First-principles data

monoclinic zirconium oxide in P2_1/c, Nb at the Zr position adjacent to H at an interstitial site, charge +1, spin 1/2, about C1 symmetry, nucleus: Zr with 7 O at 2.05 to 2.26 Å, 3.54 Å from the atom with the most spin | DFT-HSE06 (remark: hardly checked against measurements for such a metal; the isotropic part is numerically unsure by about 3 MHz; the isotropic part lacks core polarization) | isotropic ⁹¹Zr hyperfine coupling a: -6.85 MHz